{"compound": "monoclinic HfO₂", "system": "Os substituting for Hf, charge -3, spin 1/2, about C1 symmetry, nucleus: Hf with 7 O at 2.06 to 2.32 Å and 1 Os at 2.62 Å, 2.62 Å from the atom with the most spin", "method": "DD-PBE0 on HSE06 geometries", "remark": "this charge is never the stable one", "spin density integrated over the atom's Voronoi cell [electrons]": -0.029}